Computed values

Cr6O11 [No. 2], element: O by r²SCAN, harmonic → root-mean-square displacement of O along one axis at 298 K by r2SCAN 0.065 Å
Y4Al2O [No. 139], element: O by r²SCAN, harmonic → root-mean-square displacement of O along one axis at 298 K by r2SCAN 0.128 Å